First-principles data

Within DFT (PBEsol), the (10-13) surface of LuScVMoC4 in P-6m2 is found to have a γ_surf of 2.30 J/m².
The (01-18) surface of AlGe2Si2As in P3m1 was studied in DFT (r2SCAN) (remark: may be polar), where its γ_surf equals 1.22 J/m².
The (310) face of Cd₂InAsS₂ in No. 36 was studied in DFT (r2SCAN), where its γ_surf equals 0.42 J/m².
The (112) surface of CsBa2SiO4F in I4/mcm was studied in DFT (r2SCAN) (remark: may be polar), where its γ_surf equals 1.01 J/m².
Within DFT (r2SCAN), the (112̄0) face of ordered GeSe₀.₅S₀.₅ in No. 160 is found to have a γ_surf of 0.23 J/m².
The (100) surface of TlAgGeTe3 in Cc was studied in DFT (r2SCAN), where its γ_surf equals 0.10 J/m².
Within DFT (r2SCAN), the (105) face of LaCu₂Ga₈ in No. 139 is found to have a γ_surf of 0.89 J/m².
The (100) face of Cs₂Li₂TiO₄ in No. 2 was studied in DFT (r2SCAN), where its γ_surf equals 0.38 J/m².